[HSE06-D3(BJ)//r²SCAN+rVV10] H-saturated diamond(111) with every topmost C atom capped by one H, etch step (*C)3CH + H2O(g) + H2O(g) → (*C)3C(OH) + H2(g) + H2O(g) (H2O replacing H, with a second H2O as the proton's relay), 0.88 nm² cell (remark: not checked against measurements): ΣE(isolated products) − ΣE(isolated reactants) = 0.97 eV
[HSE] regular Si atom (as a self-trapping site) near the interface of HfO2/nitrided SiO2 on Si(001), 1.1 Å into the amorphous SiO2 from interface 3, the second interface of SiO2 with HfO2, at a site bonded to 2 N + 2 O (remark: one site in one model): spin-only total magnetic moment of the supercell, charge state 0 = 0.00 Bohr magnetons
[PBEsol ΔSCF on r²SCAN+rVV10 geometries] OH-terminated α-cristobalite SiO2(101) bearing 4.9 single Si–OH groups per square nanometer, C atom (in C4H13N2OZr; bonded to 3 H and N; C-N 1.45 Å) of the adsorbed product of the step O-Zr(NMe2)3* + H2O → O-Zr(NMe2)2(OH)* + HNMe2 (earlier: Zr(NMe2)4 binds at O-H and loses NMe2 as HNMe2), coverage 0.61 per nm² (remark: not checked against measurements; the product may have lower forms): ΔBE C 1s vs. isolated Zr(NMe2)4 molecule (C bonded to 3 H and N, 8-atom average) = 0.75 eV
[binary-encounter-Bethe (BEB) theory on Hartree-Fock orbitals with an ωB97M-V threshold] gaseous Mn(O2CH)2, name: bis(formato)manganese (remark: not checked against measurements): electron-impact total ionization cross section (TICS) at 12 eV = 0.0907 Å², electron-impact total ionization cross section (TICS) at 15 eV = 0.675 Å², electron-impact total ionization cross section (TICS) at 20 eV = 2.37 Å²
[TASK] silicon vacancy (V_Si) near the interface of SiO2 with (110)-oriented Si0.75Ge0.25 coherently strained to silicon, 4.7 Å into the Si0.75Ge0.25 from interface 1, at a site bonded to 1 Ge + 3 Si (remark: one site in one model; the same calculation in HSE06 missed its lab check): effective Hubbard correlation energy U of the defect at charge -1 = 0.26 eV
[HSE] m-HfO2, W-S pair (W_Hf–S_O), charge +1, spin 1/2, on the O site with 4 Hf at a mean 2.20 Å, about C1 symmetry, nucleus: Hf with 7 O at 2.05 to 2.24 Å, 3.42 Å from the atom with the most spin: local spin population from Voronoi analysis = 0.006 electrons, s contribution to the site's PAW-sphere spin magnetisation = 0.001 electrons, integrated p spin density inside the atomic PAW sphere = 0.001 electrons, d-projected spin magnetization within the atom's PAW sphere = 0.005 electrons
[HISS] ZnGaInO4 in P2/m, vacancy-Zn pair (V_Ga–Zn_Ga), with its cations ordered, net spin 2 μB at charge 0 and 1 μB at charge -1 (remark: the carrier changes its orbital on the way; one vibration describes it poorly; from an extrapolated curve; such barriers missed their lab check, and real ones can be far lower): classical hole capture barrier at charge -1 from the configuration coordinate diagram = 0.01 eV
[PBEsol on HSE06 geometries] monoclinic ZrO2, H-La pair (H_i–La_Zr), charge -1, spin 1/2, about C1 symmetry, nucleus: Zr with 7 O at 2.14 to 2.23 Å and 1 H at 2.37 Å, with the most spin (remark: not checked against measurements; this charge is never the stable one): quadrupolar coupling constant of ⁹¹Zr = -19.8 MHz